CLaRe₂Si₂Y (Cm, no. 8) by PET-OMat-S (machine-learned potential) => lowest optical phonon at the zone centre (negative if imaginary) 111.4 cm⁻¹